First-principles data

Calculations on orthorhombic Sn2Ni3 with PW91 yield a density of states within about 0.4 eV of the Fermi level of 0.590 states/eV per atom.